the Y₃AlS₆(1 1 0) surface [Cmc2₁] was studied in r2SCAN+rVV10, where its semilocal electron affinity equals 3.44 eV and its semilocal ionisation energy equals 6.02 eV.